Q: What does r2SCAN meta-GGA give for PaLiSe2 (R-3m)?
A: The DOS(EF) (with SOC) is 0.68 per eV per atom.